Computed values

* Zn3Ge2Te5 (R3m): r2SCAN+rVV10 ρ_calc 5.84 g/cm^3, energy relative to competing phases 36 meV atom⁻¹, cohesive energy of the solid 2.88 eV/atom
* hexagonal MnNiGa (#194): PBEsol phonon-limited resistivity along the most conductive direction at 300 K 9.78 micro-ohm cm, mean spin polarisation of the phonon-limited current 61 %, absolute value of the average spin polarisation of the phonon-limited current 61 %, phonon-limited current spin polarization P, maximized over direction 79 %
* rhombohedral Li6AsN (#166): the learned potential PET-MAD relative energy ΔE of the lowest-energy competitor found (crystal = 0, energies and relaxed geometries from the same ML force field) -194 meV atom⁻¹
* NaSnBr3 (R3c): perturbation theory for the dielectric response (r2SCAN) clamped-ion dielectric constant ε∞ for polaron modeling 4.13